Simulation summary

bare Cu(111) slab, RuO4 adsorbed on a full inhibitor layer of 1-hexyne (bound by BuCCH → C6H9* + ½ H2; 6.1 per nm²), less one molecule per cell,, A = 1.48 nm² per cell
functional: r2SCAN+rVV10
remark: the inhibitors move aside, over an unknown barrier
d(O_ads–Cu_surf), shortest: 1.95 Å
precursor Ru height above the top non-hydrogen atom of the undisturbed layer: -5.0 Å
sum of the Bader net atomic charges over the adsorbed molecule: -2.12 e